## L10 AuCu, mercury at the gold position, site fraction 1/16
r2SCAN results
a: 2.913 Å
c: 3.453 Å
average distance from the impurity site to the 12 nearest atoms: 2.792 Å
change in cell volume per atom: 0.688 %

## Pb3Sn2STe4 (space group R3m)
r2SCAN results
a: 4.492 Å
c: 55.64 Å
mass density: 7.182 g/cm3
average nearest-neighbor distance: 3.088 Å
minimum interatomic distance: 2.936 Å

## TaNb2Mo2Si10 (space group Fmmm)
r2SCAN results
a: 4.597 Å
lattice constant b: 8.023 Å
c: 22.93 Å
mass density: 6.592 g/cm3
average nearest-neighbor distance: 2.640 Å
minimum interatomic distance: 2.634 Å

## Mg2BeCdS4 (space group R3m), indium at the cadmium position (site 1 of 2), site fraction 1/6
r2SCAN results
a: 3.884 Å
c: 78.32 Å
average distance from the impurity site to the 4 nearest atoms: 2.615 Å
change in cell volume per atom: 0.490 %

## MgCu3Ga2 (space group P6_3/mmc), tin at the magnesium position, site fraction 1/6
r2SCAN results
a: 4.114 Å
c: 11.82 Å
average distance from the impurity site to the 14 nearest atoms: 2.953 Å
change in cell volume per atom: 2.055 %

## HfTe2 (space group P-3m1), tantalum at the hafnium position, 11.1% Ta doping, -2.4% biaxial strain in the (0001) plane
rev-vdW-DF2 results
a: 3.841 Å
c: 6.761 Å
average distance from the impurity site to the 6 nearest atoms: 2.824 Å
change in cell volume per atom: -0.297 %

## LaSeO3F (space group P-1)
r2SCAN results
a: 4.693 Å
lattice constant b: 6.799 Å
c: 7.403 Å
mass density: 4.048 g/cm3
average nearest-neighbor distance: 1.911 Å
minimum interatomic distance: 1.672 Å

## Cr5S8 (space group C2/m)
PBEsol results
remark: not the ground state
a: 10.42 Å
lattice constant b: 6.765 Å
c: 7.764 Å